o-hafnium oxide (space group Pca21), substitutional carbon on the oxygen site (CO), on the O site with 4 Hf neighbours at a mean 2.18 Å, net spin 1 μB at charge +3 and 0 μB at charge +2 by r2SCAN (remark: it has rearranged away from the named sites; such values missed their lab check) => relaxation energy (charge +3, from the geometry of charge +2) 1.15 eV, Huang Rhys factor (charge +3, from the geometry of charge +2) 33, effective phonon energy (charge +3, along the +3/+2 configuration coordinate) 30 meV, relaxation energy (charge +2, from the geometry of charge +3) 1.11 eV, Huang Rhys factor (charge +2, from the geometry of charge +3) 33, effective phonon energy (charge +2, along the +3/+2 configuration coordinate) 28 meV
wurtzite gallium nitride, lithium–beryllium defect pair (Li_{Ga}–Be_{i}), net spin 1 μB at charge +1 and 0 μB at charge 0 by r2SCAN (remark: it has rearranged away from the named sites; the same atoms are lower as another defect; one charge would lose its carrier to a band; depends on the cell's size; from an extrapolated curve; such values missed their lab check) => relaxation energy (charge +1, from the geometry of charge 0) 0.20 eV, Huang Rhys factor (charge +1, from the geometry of charge 0) 4.7